Within DFT (PBEsol), Hg on the In site (11-fold site) in ScAuIn5 [P4/mmm] (sublattice concentration 1/20) is found to have a density of states within about 0.4 eV of the Fermi level of 0.441 states/eV per atom. A neutral He interstitial in Sc3Ir2Cu [Cmmm] (24-atom cell) was studied in HSE06 hybrid DFT, where its density of states within about 0.4 eV of the Fermi level equals 0.376 states/eV per atom. A neutral P-site vacancy (4-fold site) in Ba3Cu4P4 [P-3m1] (33 atoms/cell) was studied in HSEsol, where its density of states within about 0.4 eV of the Fermi level equals 0.179 states/eV per atom. As on the S site in a sheet of tantalum disulfide (TaS2) (12.5% As-doped) was studied in vdW-DF-cx (remark: doubtful: the cells may differ in a second way, such as a distortion that only some of them made, so their differences needn't come from the stated change), where its density of states within about 0.4 eV of the Fermi level equals 0.656 states/eV per atom. La on the Ti site in Ti3Ni4 [R-3] (sublattice concentration 1/12) was studied in DFT (PBEsol), where its density of states within about 0.4 eV of the Fermi level equals 0.795 states/eV per atom. Within DFT (PBEsol), Ag on the In site (site 2 of 3) in La2RhIn8 [P4/mmm] (12.5% Ag-doped) (remark: doubtful: the average over energy may be far from the value at the Fermi level itself, and can even change the other way) is found to have a density of states within about 0.4 eV of the Fermi level of 0.455 states/eV per atom. Within r2SCAN meta-GGA, a neutral Ge antisite on the Ag site (site 1 of 2) in Ag2GaGeTe4 [I-4] (32 atoms/cell) is found to have a density of states within about 0.4 eV of the Fermi level of 0.322 states/eV per atom. Within DFT (PBEsol), Co substituting for Pd (next to 2 Au and 10 Pd) in Pd7Au [Fm-3m] (1 in 28) is found to have a density of states within about 0.4 eV of the Fermi level of 1.464 states/eV per atom, a spin polarisation near the Fermi level of -17.34 %, a net spin moment of the cell of 9.017 μB and a largest spin moment on one atom of 2.253 μB. Within DFT-LDA, Sc2Zn2Sn [C2/m] is found to have a density of states within about 0.4 eV of the Fermi level of 0.720 states/eV per atom. Within PBEsol+D3, Mg3AlB8 [P6/mmm] is found to have a density of states within about 0.4 eV of the Fermi level of 0.190 states/eV per atom. Ga substituting for Al (next to 11 Mo and 1 Nb) in NbMo11Al4 [Amm2] (1 in 8) was studied in r2SCAN+rVV10, where its density of states within about 0.4 eV of the Fermi level equals 0.392 states/eV per atom. Within DFT-LDA, Mo on the Cr site in HfCrAl6 [P4/mmm] (sublattice concentration 1/4) is found to have a density of states within about 0.4 eV of the Fermi level of 0.441 states/eV per atom, a spin polarisation near the Fermi level of 16.10 %, a net spin moment of the cell of 4.351 μB and a largest spin moment on one atom of 1.752 μB. Ga on the Ti site (3-fold site) in Ti8C5 [R-3m] (sublattice concentration 1/16) was studied in r2SCAN meta-GGA, where its density of states within about 0.4 eV of the Fermi level equals 0.449 states/eV per atom. Within vdW-DF-C09, the neutral O interstitial in BaAg2Al2 [P4/nmm] (30 atoms/cell) is found to have a density of states within about 0.4 eV of the Fermi level of 0.504 states/eV per atom. A neutral Se-site vacancy (site 3 of 4) in TiMo3Se8 [Pmm2] (48 atoms/cell) was studied in GFN1-xTB (tight binding) (remark: doubtful: it relaxed to a cell whose proportions differ from the given one's by over 8%), where its density of states within about 0.4 eV of the Fermi level equals 0.526 states/eV per atom. Bi on the Se site (site 3 of 7) in TiMo3Se7Te [P1] (sublattice concentration 1/14) was studied in HSEsol+SOC, where its density of states within about 0.4 eV of the Fermi level equals 0.311 states/eV per atom. Mg2RhAu [P4/mmm] was studied in r2SCAN meta-GGA, where its density of states within about 0.4 eV of the Fermi level equals 0.270 states/eV per atom. Within HISS, Fe on the W site in V2W [Fd-3m] (12.5% Fe-doped) is found to have a density of states within about 0.4 eV of the Fermi level of 0.307 states/eV per atom, a spin polarisation near the Fermi level of 16.08 %, a net spin moment of the cell of 5.338 μB and a largest spin moment on one atom of 3.689 μB. Within HSE03, La on the Ta site (site 2 of 2) in monoclinic tantalum ditelluride [C2/m] (11.1% La-doped) (remark: doubtful: the cells may differ in a second way, such as a distortion that only some of them made, so their differences needn't come from the stated change) is found to have a density of states within about 0.4 eV of the Fermi level of 0.379 states/eV per atom. Within DFT-LDA, a neutral vanadium interstitial in Ba3Hf2VO9 [P-3m1] (30 atoms/cell) (remark: doubtful) is found to have a density of states within about 0.4 eV of the Fermi level of 0.259 states/eV per atom. Within r2SCAN+SOC, Cu9Sn2Sb [C2/m] is found to have a density of states within about 0.4 eV of the Fermi level of 0.271 states/eV per atom. Cu2PS4 [I-42m] was studied in DFT (PBEsol), where its density of states within about 0.4 eV of the Fermi level equals 0.661 states/eV per atom. Within HSEsol, a substitutional Rh dopant in copper (Cu) (sublattice concentration 1/27) (remark: doubtful) is found to have a density of states within about 0.4 eV of the Fermi level of 0.197 states/eV per atom. A neutral W-site vacancy in WVS3Se [Imm2] (24 atoms/cell) was studied in DFT-LDA, where its density of states within about 0.4 eV of the Fermi level equals 0.536 states/eV per atom, its spin polarisation near the Fermi level equals -3.16 %, its net spin moment of the cell equals 2.041 μB and its largest spin moment on one atom equals 0.509 μB.